1. polar o-phase (Pca21) ZrO2 (001) film with 6 layers of metal ions and vacuum on both sides, polar direction c, 27 Å² surface cell with 1 H⁺ attached to the negative face and 1 OH⁻ to the positive face: r²SCAN+rVV10 (remark: not checked against measurements) mean cation Bader charge in cation layer 1 (counted from the polarization's positive face) 2.64 e, mean cation Bader charge in cation layer 2 (counted from the polarization's positive face) 2.68 e, mean cation Bader charge in cation layer 3 (counted from the polarization's positive face) 2.68 e, mean cation Bader charge in cation layer 4 (counted from the polarization's positive face) 2.68 e, mean cation Bader charge in cation layer 5 (counted from the polarization's positive face) 2.68 e, mean cation Bader charge in cation layer 6 (counted from the polarization's positive face) 2.63 e